DFT results

| Formula | Space group | Case | Method | Sensitivity of the mean silicon-29 shielding constant to volume expansion [ppm per %] | Maximum ²⁹Si NMR span Ω [ppm] |
|---|---|---|---|---|---|
| Li2Si4O9 | Ccc2, orthorhombic | element: Si | r2SCAN-L | 0.64 | 92 |